Computed values

tetragonal (P42/nmc) Hf0.5Zr0.5O2:Ca with Ca at a cation-site fraction of 3.12% and compensating V_O at an O-site fraction of 1.56% (-1% biaxial strain relative to the polar phase's (001) plane, lowest-energy orientation for this phase, one Zr16Hf15CaO63 SQS cell) was studied in r2SCAN+rVV10, where its effective coordination number of Ca equals 6.7, its mean bond distance of Ca to its bonded neighbours equals 2.310 Å, its effective coordination number of Hf equals 6.5, its mean bond distance of Hf to its bonded neighbours equals 2.127 Å, its effective coordination number of Zr equals 6.7 and its mean bond distance of Zr to its bonded neighbours equals 2.152 Å. Within r2SCAN+rVV10, polar Pca2₁ HfO2 containing Ca on 3.12% of cation sites together with compensating O-site vacancies on 1.56% of O sites (+1% biaxial strain relative to the polar phase's (111) plane, lowest-energy orientation for this phase, one Hf31CaO63 SQS cell) is found to have an effective coordination number of Ca of 5.9, a mean bond distance of Ca to its bonded neighbours of 2.303 Å, an effective coordination number of Hf of 6.6, a mean bond distance of Hf to its bonded neighbours of 2.134 Å, an effective coordination number of O of 3.4 and a mean bond distance of O to its bonded neighbours of 2.136 Å. Within r2SCAN+rVV10, antipolar o-ZrO2 (Pbca) with 3.12% Ca cation substitution compensated by 1.56% vacancies on the O sublattice (+1% biaxial strain relative to the polar phase's (111) plane, lowest-energy orientation for this phase, one Zr31CaO63 SQS cell) is found to have an effective coordination number of Ca of 6.1, a mean bond distance of Ca to its bonded neighbours of 2.323 Å, an effective coordination number of Zr of 6.7, a mean bond distance of Zr to its bonded neighbours of 2.154 Å, an effective coordination number of O of 3.4 and a mean bond distance of O to its bonded neighbours of 2.155 Å. Ca-substituted perovskite SrTiO3 (4 Ca on Sr sites per 8 formula units) (single SQS, (111) film under 0% biaxial strain, space group P1) was studied in r2SCAN+rVV10 (remark: not checked against measurements), where its effective coordination number of Ca equals 8.2, its largest deviation of Ca from its ideal lattice site equals 0.47 Å, its average Ti–ligand bond length equals 1.941 Å, its minimum Ti bond distance d_min equals 1.823 Å, its effective coordination number of Ti equals 5.6 and its largest deviation of Ti from its ideal lattice site equals 0.17 Å. tetragonal (P42/nmc) HfO2:Ca with Ca at a cation-site fraction of 6.25% and compensating V_O at an O-site fraction of 3.12% (+2% biaxial strain relative to the polar phase's (001) plane, lowest-energy orientation for this phase, one Hf30Ca2O62 SQS cell) was studied in r2SCAN+rVV10 (remark: the tetragonal cell is distorted, and is tetragonal only on average), where its effective coordination number of Ca equals 6.1, its mean bond distance of Ca to its bonded neighbours equals 2.373 Å, its effective coordination number of Hf equals 6.3, its mean bond distance of Hf to its bonded neighbours equals 2.132 Å, its effective coordination number of O equals 3.2 and its mean bond distance of O to its bonded neighbours equals 2.139 Å.